## In3PTe2 (I4/mmm)
r2SCAN results
remark: doubtful: it relaxed to a cell whose proportions differ from the given one's by over 8%
formation energy: -0.3 eV/atom

## Hf5TiS6 (P-62m), biaxial ε_∥ = -1%, (0001) plane
r²SCAN+SOC results
density of states within about 0.4 eV of the Fermi level: 0.133 states/eV per atom
energy relative to the unstrained cell: 2.980 meV/atom
mean in-plane stress, positive in tension: -2.855 GPa

## Ti2PdN (R-3m)
TM results
volume: 13 Å³/atom

## ordered Sn0.5Ge0.5S0.5Te0.5 (R3m), biaxial ε_∥ = +1.6%, (0001) plane
HSE06 results
remark: doubtful: the k-points may have missed a band edge, or a crossing of bands
calculated band gap: 0.4 eV

## In3Al2As3Bi2 (R3m)
PBEsol results
remark: without LO-TO splitting
highest zone-center phonon frequency: 345 cm-1

## MgCd2Se3 (P-3m1)
PBEsol results
bulk modulus: 69 GPa

## MgTaCo2 (P4/mmm), biaxial ε_∥ = -0.8%, (001) plane
r2SCAN results
remark: without LO-TO splitting
highest zone-center phonon frequency: 298 cm-1

## W2Co3Al (Cmmm), biaxial ε_∥ = -3.6%, (001) plane
HSE06 results
calculated band gap: 0.0 eV

## V2Sn (I4/mmm), under an applied pressure of 6 GPa
PBEsol results
lowest optical phonon at the zone centre (negative if imaginary): 193.2 cm⁻¹

## Sc3CoIn2 (P4/mmm), biaxial ε_∥ = +2.4%, (110) plane
PBEsol results
remark: without LO-TO splitting
highest zone-center phonon frequency: 258 cm-1

## IrNi4 (I4/m)
PET-OMat-S (machine-learned potential) results
lowest optical phonon at the zone centre (negative if imaginary): 164.0 cm⁻¹

## La2NiGa (Amm2)
PBEsol results
density: 7.057 g/cm³
mean distance to the nearest neighbour: 2.633 Å
lattice constant a: 4.232 Å
lattice constant b: 4.584 Å
lattice constant c: 9.854 Å
mean distance from the Ni site to its 2 nearest neighbours: 2.407 Å

## MoSiC2 (P6_3mc)
SevenNet-l3i5 (machine-learned potential) results
lowest optical phonon at the zone centre (negative if imaginary): 52.87 cm⁻¹

## Rb3Ag2I5 (Immm)
HSEsol results
calculated band gap: 3.0 eV

## MgPbSSe (P4/mmm)
HSE06 results
bulk modulus: 59 GPa

## BaSrBi2S5 (Cm), +2.4% shear strain between [100] and [010]
GLLB-SC results
calculated smallest direct gap: 2.709 eV